Simulation summary

r2SCAN+rVV10 run on S6 Ta3 Ti1(011) [No. 63] finished: γ_surf = 1.11 J/m2
r2SCAN+rVV10 run on Cd1 Cu1 Te3 Zn1(110) [No. 8] finished: γ_surf = 0.49 J/m2
r2SCAN run on Ca8 Ge1 Hf3 O16(110) [No. 11] finished: γ_surf = 1.06 J/m2
r2SCAN run on triclinic WO3(001) finished: γ_surf = 0.46 J/m2
r2SCAN run on Ag31 S16 Tl1(001) [No. 44], alternative termination finished: γ_surf = 0.31 J/m2
r2SCAN+rVV10 run on Gd1 Hg7 Li1 S8 Se8 Zn7(101) [No. 8] finished: γ_surf = 0.50 J/m2
r2SCAN+rVV10 run on ordered WTe0.5Se1.5(10-17) [No. 160] (remark: may be polar) finished: γ_surf = 0.65 J/m2
r2SCAN run on O47 Se1 Si16 Ti8(100) [No. 1] finished: γ_surf = 0.69 J/m2
r2SCAN+rVV10 run on Cs5 Pt1 Rb1 Te2(011) [No. 38] finished: γ_surf = 0.34 J/m2
r2SCAN+rVV10 run on Ag1 Cs2 F3 H2 I2(130) [No. 5] finished: γ_surf = 0.22 J/m2
r2SCAN run on Ba24 I29 Li1 Sb6(11-2) [No. 1] (remark: may be polar) finished: γ_surf = 0.18 J/m2
r2SCAN+rVV10 run on Hg10 S8 Se4 Si1 Tc1(011) [No. 1] (remark: perhaps lowered by a distortion) finished: γ_surf = 0.37 J/m2